DFT results

crystal, symmetry, system, theory, remark, calculated band gap [eV]
Y6AgIn5, Cmmm, under uniaxial strain of +1.6% in the [001] direction, r²SCAN, -, 0.00
ordered ZnSn0.5Ge0.5N2, Pmn2_1, -, r²SCAN, -, 1.03
WTi2S2Se2Te2, P3m1, -, HSE, -, 0.00
La2C2As4ClF, Pm, at 2 GPa, r²SCAN, doubtful: the cell's symmetry or starting geometry may have kept it from a lower structure, 0.00
V3Ru2, P4/mmm, -, WC, -, 0.00
Cu4NiAl5, P4/mmm, -, GGA-PBEsol, -, 0.00
Pb3STe2, Immm, +1.5% biaxial strain in the (010) plane, mTASK, -, 1.53
Au6Sn2Bi3Sb, Amm2, -, HSE12, -, 0.00
BaSrMgS2I2, I4mm, -, GGA-PBEsol, -, 2.23
NaAg2AlF6, Fm-3m, -, r2SCANh, -, 3.81
LaAg5Se4, C2/m, -, HSE, -, 0.58
TaCu2Al5, I4/mmm, under 6 GPa, HISS+SOC, -, 0.00